r²SCAN on r²SCAN+rVV10 geometries gives a surface Cl atom (bonded to O of the adsorbate; 0.3 Å above the adsorbate-free surface's top heavy atom) beside reacted atomic O (turned into ClO (with Cl from the slab, on Si)) on chlorine-terminated (101) surface of α-cristobalite SiO$_2$ with 4.9 Cl atoms/nm² (θ = 0.61 nm⁻²) (remark: other products may be lower) a Bader charge on Cl in the ground state of 0.23 e.